Calculated properties

## hydroxylated α-quartz SiO2(10-10) with 7.6 vicinal silanols nm⁻², etch step (*O)SiF3 + HF(g) + H2O(g) → *OH + H2O(g) + SiF4(g) (HF breaking the last Si-O back bond, with H2O as the proton's relay; once the site has reacted with 2 HF), supercell cross-section 1.31 nm²
r2SCAN+rVV10 results
remark: not checked against measurements
E_coads (both molecules before reaction, negative when bound): -1.38 eV
relative energy of the separated products (separated reactants = 0): -0.19 eV
ΔE_rxn (separated reactants → separated products, best site found): -0.24 eV
ΔE (separated reactants → adsorbed products): -0.89 eV
energy to remove the two co-adsorbed product molecules to the gas phase: 0.70 eV

## β-Si3N4(10-10) with 4.5 NH2 and 4.5 NH per nm², etch step (*N)2SiF2 + HF(g) + NH3(g) → (*N)SiF3 + *NH + NH3(g) (HF breaking the Si-N back bond, with NH3 as the proton's relay; once the site has reacted with 1 HF), 1.32 nm² cell
ωB97M-V//r2SCAN+rVV10 with a CCSD(T) cluster correction results
remark: not checked against measurements; a proton is already shared or passed in the adsorbed state
E_coads of both molecules before reaction (negative if bound): -1.31 eV